Relaxed structures from a DFT study of cleavage through a sheet of Au on Ir sites in the (111) plane of Ir (Fm-3m); 3.91 Au per nm² or 1 per 4 primitive cells of the plane, neutral cell, cut between atomic planes 2.22 Å apart

They can include metastable forms, forms that only their symmetry keeps from distorting, and reference structures, such as a clean host or a free molecule. Many lattices were held, and may come from another functional. Learned potentials proposed many of the starting structures, and made any amorphous part.

A slab (1 Au and 27 Ir atoms), relaxed in r2SCAN with the first 4 atoms held:
28
Lattice="5.4355 0 0 2.7177 4.7073 0 0 0 25.8" pbc="T T F"
Ir 1.36 0.784 12.907
Ir 4.077 0.784 12.907
Ir 2.718 3.138 12.907
Ir 5.436 3.138 12.907
Ir 1.36 0.784 6.304
Ir 4.077 0.785 6.303
Ir 2.719 3.137 6.303
Ir 5.435 3.137 6.303
Ir 2.719 1.569 8.464
Ir 5.436 1.569 8.464
Ir 4.077 3.922 8.464
Ir 6.795 3.922 8.466
Ir 1.36 2.353 10.676
Ir 4.077 2.353 10.68
Ir 2.718 4.706 10.676
Ir 5.436 4.706 10.676
Ir 2.717 1.568 15.138
Ir 5.437 1.568 15.138
Ir 4.077 3.923 15.138
Ir 6.795 3.922 15.12
Ir 1.36 2.355 17.324
Ir 2.717 4.706 17.324
Ir 5.438 4.706 17.324
Ir 4.077 2.353 17.359
Ir 4.077 0.783 19.516
Ir 2.718 3.138 19.516
Ir 5.437 3.138 19.516
Au 1.36 0.784 19.895

A periodic cell of the crystal with a sheet of the guest (AuIr27), relaxed in r2SCAN:
{"group": "R-3m", "cell": {"a": 5.435, "c": 46.849}, "sites": [["Au", "3a", 0, 0, 0], ["Ir", "6c", 0, 0, 0.1428], ["Ir", "6c", 0, 0, 0.286], ["Ir", "6c", 0, 0, 0.4288], ["Ir", "9e", 0, 0.5, 0], ["Ir", "18h", 0.0001, 0.5, 0.4288], ["Ir", "18h", 0.0002, 0.5001, 0.1429], ["Ir", "18h", 0.0046, 0.5023, 0.2847]]}
